First-principles data

| compound | space group | case | method | remark | isotropic ¹⁷⁷Hf hyperfine coupling a [MHz] | axial ¹⁷⁷Hf hyperfine coupling b (A∥ = a + 2b) [MHz] |
|---|---|---|---|---|---|---|
| monoclinic HfO2 | P21/c | Y on Hf's site next to interstitial H, charge -1, spin 1/2, about C1 symmetry, nucleus: Hf with 7 O at 2.05 to 2.23 Å, 3.34 Å from the atom with the most spin | DD-PBE0 on HSE06 geometries | hardly checked against measurements for such a metal; this charge is never the stable one; the orbital term is left out, and may be large; the isotropic part lacks core polarization | 17.4 | -0.89 |